* Sn4SiC3 in Pmm2, at 2 GPa: LDA calculated band gap 0.0 eV
* Ti₄VZr₃Si₈ in Pmm2, No. 25: PBE V/N 16 Å^3/atom
* AlScO₃ in R32, No. 155: AM05 (remark: doubtful) harmonic average of the effective mass of holes over crystal directions 1.764 m0
* ZnCaCl₄, ultrathin sheet, on the lattice of CaCdCl4: PBE+D3(BJ) E_vac − E_CBM 4.1 eV